* InGaZnO4 (indium gallium zinc oxide) (P2/m), Se dopant on an O site, cation-ordered model, O sublattice site surrounded by 1 Ga + 3 In at 2.15 Å on average, spin moment 1 μB at charge +3 and 0 μB at charge +2, higher-energy local minimum at charge +2: DD-r²SCAN (remark: it has rearranged away from the named sites; one charge is never the lowest (negative U); an unsure charge correction; one vibration describes it poorly; such barriers missed their lab check, and real ones can be far lower) classical capture barrier from the configuration-coordinate curves (electron capture at charge +3) 0.30 eV, Marcus capture barrier (electron capture at charge +3) 0.41 eV, classical capture barrier from the configuration-coordinate curves (hole capture at charge +2) 0.00 eV, Marcus capture barrier (hole capture at charge +2) 0.02 eV